Computed values

1. radium hafnium oxide (RaHfO3) (Pm-3m): r2SCAN (remark: doubtful: two programs disagree under PBEsol) static dielectric constant 34.9
2. cesium potassium magnesium arsenide (CsKMg2As2) (P4mm): PET-OMat-S+D3(BJ) (machine-learned potential) formation energy -0.67 eV per atom